r2SCAN gives a Cu atom occupying a Pt lattice site in PtNi5Ga2 (I4/mmm) (1 in 4) a substitution energy E_sub of 0.57 eV.
optB86b-vdW gives a Bi atom occupying a Sb lattice site in HgSbAs (P3m1) (1 in 9) (remark: doubtful: it includes the strain energy of another functional's geometry) a substitution energy E_sub of 0.03 eV.
PBEsol predicts that a Ga atom occupying a B lattice site in Sc2Ni6B (Fm-3m) (1 in 4) has a substitution energy E_sub of 1.59 eV.
HSE06 predicts that an Al atom occupying a vanadium lattice site in MgV2P2O10 (C2/m) (1 in 6) has a substitution energy E_sub of 1.46 eV.
SCAN+rVV10 gives a vanadium atom occupying a Sn lattice site in A15 Nb3Sn (1 in 8) (remark: doubtful: it includes the strain energy of another functional's geometry) a substitution energy E_sub of 0.79 eV.
HSE06 predicts that a Nb atom occupying a Mo lattice site (site 4 of 4) in Mo4Ge3Si5 (P4mm) (1 in 16) has a substitution energy E_sub of 0.04 eV.
PBEsol predicts that a Hg atom occupying a Cu lattice site in Sr3Cu2Zn2As4 (P-3m1) (1 in 6) has a substitution energy E_sub of 0.81 eV.
rev-vdW-DF2 predicts that a Ta atom occupying a Sc lattice site in Sc2Si3 (Fdd2) (1 in 12) (remark: doubtful: it includes the strain energy of another functional's geometry) has a substitution energy E_sub of 1.21 eV.
r2SCAN gives a Zn atom occupying a Sn lattice site (site 1 of 2) in Mn2FeSn3 (Cmmm) (1 in 18) a substitution energy E_sub of 0.52 eV.
r2SCAN gives a P atom occupying a S lattice site (site 3 of 3) in CdZn3S3Te (Cm) (1 in 12) a substitution energy E_sub of 1.53 eV.
AM05 gives a Ti atom occupying a Sc lattice site (site 2 of 3) in Sc5Ir6Sn (C2/m) (1 in 10) (remark: doubtful: it includes the strain energy of another functional's geometry) a substitution energy E_sub of 0.39 eV.
SevenNet-l3i5 (machine-learned potential) gives As substituting for Al in V3Al (Pm-3n) (1 in 8) a substitution energy E_sub of -1.55 eV.